We ran ωB97M-V//ωB97X-D3(BJ) on the gas-phase dissociative electron attachment e⁻ + AlMe2(OtBu) → AlMe2 + OtBu⁻ (remark: not checked against measurements) and found that its minimum energy thermochemically required for the reaction at 0 K is 3.38 eV. When one H2O molecule on free-standing monolayer 1H-MoS2 with one Mo vacancy (in the van der Waals well) is calculated with r2SCAN+rVV10, the center-of-mass height h_COM measured from the sheet midplane is 4.44 Å, the centre-of-mass distance from the centre of the defect measured parallel to the sheet is 1.75 Å, the angle between the line from the molecule's O to the mean of its H and the normal that points away from the sheet is 143 degrees, the q_Bader(molecule) is -0.02 e, the distance between the closest pair of molecule H and sheet S atoms is 2.61 Å and the longest O-H bond length in the molecule is 0.967 Å. When the F⁻ + HfF(OH)2⁺ ion-pair channel of gas-phase HfF2(OH)2 under electron impact is calculated with CCSD(T)//ωB97X-D3(BJ) (remark: not checked against measurements), the minimum energy thermochemically required for the reaction at 0 K is 10.53 eV. We ran rev-vdW-DF2 on atomic Al adsorbed on Al-terminated RuAl(100) and found that its Bader net charge Q_ads is -0.22 e, its ΔΦ_ads at an area of 1.07 nm² per adsorbate is 0.55 eV and its highest harmonic vibrational frequency of the adsorbate is 196 cm^-1. When the reaction C3H9OSi* + H* → C3H10OSi at a full inhibitor layer of methoxytrimethylsilane (bound by SiMe3(OMe) + H* → SiC3H9* + CH4O; 2.5 per nm²) on amorphous HfO2 with 6.7 OH per nm² (1.19 nm² cell) is calculated with optB88-vdW//r2SCAN+rVV10 (remark: r2SCAN+rVV10 missed its lab check on layers' densities and losses; one patch of a glass that a learned potential made), the activation energy is 0.74 eV, the reaction energy to the adsorbed products is 0.72 eV, the E_rxn, separated final state is 2.25 eV and the gaseous product desorption energy is 1.53 eV. We ran r2SCAN+rVV10 on clean GaSb(110) with adsorbed HfCl4 (molecular adsorbate, areal density 0.63 nm⁻²) and found that its shortest Hf(adsorbate)-Sb(surface) bond length is 3.16 Å and its largest change in Hf-Cl bond length on adsorption is 0.084 Å. We ran PBE0-D3(BJ)//ωB97X-D3(BJ) on the homogeneous gas-phase silylation step SiCl(CH3)3 + SiH4 → CH3SiCl(CH3)SiH3 + CH4 (remark: not checked against measurements) and found that its Δ‡H at 298 K (singlet PES, referenced to separated reactants) is 284.6 kJ/mol. We ran r2SCAN+rVV10 on a free-standing (10-10) film of 6 cation layers cut from wurtzite (P63mc) GaN (2×1 cell, with 1 H2O taken up on each face per 33 Å² cell) (remark: not checked against measurements; sensitive to the arrangement of H; the k-mesh can miss a band edge) and found that its average ionization potential of the two surfaces is 4.52 eV, its mean electron affinity of the two faces is 2.46 eV and its calculated band gap (counting any surface states) is 2.06 eV. We ran r2SCAN+rVV10 on a tetragonal P4mm PbTiO3(001) slab between two TiN(001) contacts held at the same potential (16 cation planes thick, ending in TiO2 below and PbO above, rock-salt TiN strained to fit the film, abrupt single-domain model, polarized away from the top interface, planes counted from the interface that the polarization points away from) (remark: not checked against measurements; the electrode is strained by up to 8.1%) and found that its N(EF) in cation plane 7 is 0.0038 per eV per cation, its N(EF) in cation plane 8 is 0.35 per eV per cation, its N(EF) in cation plane 9 is 0.0047 per eV per cation, its N(EF) in cation plane 10 is 0.46 per eV per cation, its N(EF) in cation plane 11 is 0.0059 per eV per cation and its N(EF) in cation plane 12 is 0.59 per eV per cation. When the reactant complex (RC) of the protolysis SiH2Cl2(g) + HN(CH3)2(g) → SiHCl2N(CH3)2(g) + H2(g) (singlet state) is calculated with ωB97X-D3(BJ), the S − S(separated reactants) at 298 K and 1 bar is -159.9 J/(mol K) and the Hirshfeld group charge Q of the atoms originating from the first reactant is -0.26 e. When polar orthorhombic (Pca21) ZrO2 with Sr on 3.12% of the cation sites and compensating vacancies on 1.56% of the O sites ((111) film at +2% biaxial strain, one quasi-random Zr31SrO63 cell, lowest unconstrained path found for polarization reversal in 32 formula units) is calculated with HSE06 on r2SCAN+rVV10 geometries (remark: not checked against measurements), the ferroelectric switching energy barrier is 22.6 meV per formula unit. We ran LAK on r2SCAN geometries on GaAs (F-43m) with Te on 3.7% of the As sites (8.1×10²⁰ cm⁻³) (periodic array of neutral dopants, at the undoped r2SCAN lattice, no spin-orbit coupling) (remark: the same calculation in HSE06 missed its lab check) and found that its calculated carrier-induced bandgap shift at matched electron density (undoped host, uniform neutralising background) is -0.008 eV.